{"formula": "NbMo3S2Se6", "sg": "P-6m2, #187", "case": "I substitutional on Se (site 3 of 3), 1 in 18", "xc": "GAM", "remark": "doubtful: it includes the strain energy of another functional's geometry", "substitution energy [eV]": 1.59}
{"formula": "Ba2YPd3Sb4", "sg": "C222", "case": "Pt substituting for Pd (4-fold site), 1 in 9", "xc": "DFT (PBEsol)", "substitution energy [eV]": 0.04}
{"formula": "La2PtNi3As4", "sg": "C222, #21", "case": "Ag substitutional on Ni (5-fold site), 1 in 9", "xc": "DFT (PBEsol)", "substitution energy [eV]": 1.38}
{"formula": "MgZn2O3", "sg": "Amm2, #38", "case": "Mn substitutional on Zn (site 3 of 4), 1 in 8", "xc": "hybrid DFT (HSE06)", "remark": "doubtful: it includes the strain energy of another functional's geometry", "substitution energy [eV]": -0.78}
{"formula": "KLiCu2Br4", "sg": "I222", "case": "Zn substituting for Li, 1 in 4", "xc": "PBEsol+D3(BJ)", "remark": "doubtful: it includes the strain energy of another functional's geometry", "substitution energy [eV]": 3.68}
{"formula": "Ba3ZrRu2O9", "sg": "P63/mmc, #194", "case": "Sn substitutional on Ru, 1 in 4", "xc": "revTPSS", "remark": "doubtful: it includes the strain energy of another functional's geometry", "substitution energy [eV]": -1.72}
{"formula": "Ca5SbP2", "sg": "Fmmm", "case": "C substituting for P, 1 in 8", "xc": "PET-MAD-S 1.6 (machine-learned potential)", "substitution energy [eV]": 4.34}
{"formula": "Ru2Al3", "sg": "I4/mmm, #139", "case": "W substitutional on Ru, 1 in 10", "xc": "DFT (r2SCAN)", "substitution energy [eV]": 2.43}
{"formula": "Y6NiSn2", "sg": "P-62m, #189", "case": "Ge substitutional on Sn, 1 in 6", "xc": "DFT (LDA)", "remark": "doubtful: it includes the strain energy of another functional's geometry", "substitution energy [eV]": 0.03}
{"formula": "RbK2Mn2F7", "sg": "I4/mmm, #139", "case": "Ga substitutional on Mn, 1 in 4", "xc": "WC", "remark": "not the ground state; doubtful: it includes the strain energy of another functional's geometry", "substitution energy [eV]": 1.15}
{"formula": "SrTa4O11", "sg": "P6322, #182", "case": "Nb substitutional on Ta (site 2 of 2), 1 in 8", "xc": "DFT (PBEsol)", "substitution energy [eV]": 0.69}
{"formula": "CsBeCl3", "sg": "C2/m, #12", "case": "I substitutional on Cl (3-fold site), 1 in 18", "xc": "hybrid DFT (HSE06)", "substitution energy [eV]": 1.25}
{"formula": "Li4WO5", "sg": "P-1, #2", "case": "Pb substitutional on Li (site 2 of 5), 1 in 16", "xc": "AM05", "remark": "doubtful: it includes the strain energy of another functional's geometry", "substitution energy [eV]": 4.89}
{"formula": "A15 Cr3Ir", "case": "Al substitutional on Ir, 1 in 8", "xc": "DFT (PBEsol)", "substitution energy [eV]": -0.16}
{"formula": "V8W", "sg": "I4/mmm", "case": "Nb substituting for V (14-fold site), 1 in 24", "xc": "WC", "remark": "doubtful: it includes the strain energy of another functional's geometry", "substitution energy [eV]": 0.23}
{"formula": "Pt5Pd2Zn", "sg": "Pbam, #55", "case": "Ag substitutional on Pd, 1 in 8", "xc": "DFT (PBEsol)", "substitution energy [eV]": 0.38}
{"formula": "Sr2HfSnO6", "sg": "P21/c, #14", "case": "Zr substitutional on Hf, 1 in 4", "xc": "DFT (PBEsol)", "substitution energy [eV]": 0.19}
{"formula": "Pt4AgTe8", "sg": "I-4m2, #119", "case": "Cl substitutional on Te (4-fold site), 1 in 16", "xc": "MACE-MPA-0 (machine-learned potential)", "substitution energy [eV]": 0.25}
{"formula": "magnesium orthovanadate (Mg3V2O8)", "sg": "Cmce, #64", "case": "Sn substitutional on vanadium, 1 in 4", "xc": "DFT (r2SCAN)", "substitution energy [eV]": 6.11}
{"formula": "Li2CdSiO4", "sg": "Pmn21", "case": "Bi substituting for Si, 1 in 4", "xc": "DFT (r2SCAN)", "remark": "doubtful: two programs disagree under PBEsol", "substitution energy [eV]": 8.10}
{"formula": "Ba7Bi3O2", "sg": "I4/mmm, #139", "case": "W substitutional on Bi (9-fold site), 1 in 6", "xc": "r2SCAN+SOC", "remark": "doubtful: it includes the strain energy of another functional's geometry", "substitution energy [eV]": 7.69}
{"formula": "In2Si2O7", "sg": "Fd-3m", "case": "Bi substituting for In, 1 in 8", "xc": "r2SCAN+rVV10", "substitution energy [eV]": 2.27}
{"formula": "Sb3AsS6", "case": "Te substituting for S (site 4 of 6) in a sheet, 1 in 18", "xc": "DFT (PBEsol)", "substitution energy [eV]": 0.59}
{"formula": "CaPd6Sn6", "sg": "C2/m, #12", "case": "In substitutional on Sn (site 2 of 3), 1 in 12", "xc": "DFT (r2SCAN)", "substitution energy [eV]": -0.26}